{"formula": "4H-SiC", "case": "Ta on the Si site (Ta_Si), 2a site, CN = 4 (C), d_avg = 1.88 Å", "xc": "HSE06", "remark": "a lower state may be missing", "emission width at 300 K (hole capture at charge 0) [eV]": 0.45}
{"formula": "otherwise H-passivated Si(001)-2×1 surface", "case": "reaction SiHCl3(g) → SiCl3* + H* (dissociative adsorption) at the two atoms of one dimer (bare Si and bare Si), 2.36 nm² slab cell", "xc": "HSE06-D3(BJ)//r2SCAN+rVV10 with a ωB97M-V cluster correction", "remark": "not checked against measurements", "adsorption energy before reaction (negative if bound) [eV]": -0.50, "reaction energy (from the separated reactants to the product) [eV]": -2.68}
{"formula": "bare (110) face of tungsten", "case": "MoCl5 adsorbed on a full inhibitor layer of 1,3-dimethylimidazol-2-ylidene (bound by IMe → C5H7N2* + ½ H2; 3.4 per nm²), A = 1.48 nm², P = 10 Pa", "xc": "transition-state theory on r2SCAN+rVV10", "remark": "not checked against measurements; with estimated vibrations", "log10 of the equilibrium fractional coverage by the intact molecule, ignoring reactions (400 °C)": 0.0}
{"formula": "bare NiAl(110)", "case": "N atom (bonded to 2 C and Si, and to Al of the surface; one of 2 alike) of intact adsorbed SiMe2(NMe2)2, coverage 1.08 per nm²", "xc": "PBEsol ΔSCF on r2SCAN+rVV10 geometries", "remark": "its lab check passed, but had no case like this; the hole is probably overscreened in this small cell", "core-level N 1s binding energy (from the Fermi level, calibrated to one measured line) [eV]": 399.95}
{"formula": "Cu(111) (clean surface)", "case": "ordered monolayer of the sulfonic acid C18H38O3S (R-SO3H → RSO3* + ½ H2, R = octadecyl), packing density 5.21 molecules/nm², 2 per supercell", "xc": "r2SCAN+rVV10 on rev-vdW-DF2 geometries", "remark": "this kind of calculation missed its lab check; such changes were mostly too negative", "change in work function on coating [eV]": -0.59}
{"formula": "Zr(NEtMe)4 adsorbed on hydroxylated anatase TiO2(001), with 4.7 terminal OH per nm²", "case": "0.39 intact molecules per nm²", "xc": "r2SCAN+rVV10", "remark": "the gap nearly closes, so it's sensitive to the cell and method; the real surface's reconstruction is left out; at best metastable, as a reacted form is lower in r2SCAN+rVV10", "shortest bond from adsorbate Zr to surface O [Å]": 2.52, "shortest bond from adsorbate N to surface Ti [Å]": 2.15, "largest change in Zr-N bond length on adsorption [Å]": 0.234, "largest change in C-N bond length on adsorption [Å]": 0.035, "largest change in C-H bond length on adsorption [Å]": -0.015}
{"formula": "the reaction CCCCC* → CCC* + C2* on Si-terminated CoSi2(111)", "xc": "RPBE//rev-vdW-DF2", "remark": "not checked against measurements; the surface itself rearranges", "reaction energy (each species adsorbed separately) [eV]": 0.85}
{"formula": "3-layer WS2 with AbA CaC AbA stacking", "case": "planes listed from the bottom, A/B/C for anions, doped via symmetric top and back gates, Fermi-Dirac smearing of 300 K, atomic coordinates frozen", "xc": "rev-vdW-DF2", "remark": "not checked against measurements", "share of the carriers on layer 1 from the bottom with 0.3×10¹³ holes per cm²": 0.23, "share of the carriers on layer 2 from the bottom with 0.3×10¹³ holes per cm²": 0.55, "share of the carriers on layer 3 from the bottom with 0.3×10¹³ holes per cm²": 0.23, "share of the carriers on layer 1 from the bottom with 0.3×10¹³ electrons per cm²": 0.23, "share of the carriers on layer 2 from the bottom with 0.3×10¹³ electrons per cm²": 0.54, "share of the carriers on layer 3 from the bottom with 0.3×10¹³ electrons per cm²": 0.23}